Computed values

bare TiN(100) versus amorphous Si3N4 with 4.3 NH2 and 4.3 NH per nm², initial uptake of tricarbonyl(1,3-cyclohexadiene)ruthenium after the inhibitor acetylacetone (enol) (100 Pa; a full layer wherever it stays), precursor at 10 Pa by transition-state theory on rev-vdW-DF2//r²SCAN+rVV10 (no better than guessing on published processes) (remark: this method missed its lab check on sticking probabilities; first steps on ideal surfaces, not a film's selectivity; one patch of a glass that a learned potential made; the slab has a lower form; this approach missed its lab check on selectivity; uptake on TiN(100) may be too low) -> log10(rate on TiN(100) / rate on Si3N4) at 150 °C -27.5, log10(rate on TiN(100) / rate on Si3N4) at 250 °C -22.7, log10(rate on TiN(100) / rate on Si3N4) at 350 °C -19.4